| Crystal | System | Method | Remark | Isotropic ¹H hyperfine coupling [MHz] | Principal ¹H hyperfine value (smallest in size) [MHz] | Principal ¹H hyperfine value (middle in size) [MHz] | Principal ¹H hyperfine value (largest in size) [MHz] |
|---|---|---|---|---|---|---|---|
| reduced-density amorphous InGaZnO4 (ρ = 4.75 g cm⁻³) | H atom (neighbours Ga at 1.62 Å (which has 3 O), In at 2.19 Å (3 O); nearest O at 2.70 and 2.83 Å) at an O vacancy holding one H (charge 0; as H on metal; the missing O was bonded to 1 In, 1 Ga and 1 Zn; nearest metals In at 1.8 Å, Zn at 2.0 Å, Ga at 2.3 Å, In at 3.7 Å and Zn at 4.1 Å) | DFT-r2SCAN | not checked against measurements; a learned potential made the glass; this form is never the stable one in HSE06 | 114 | 104 | 104 | 133 |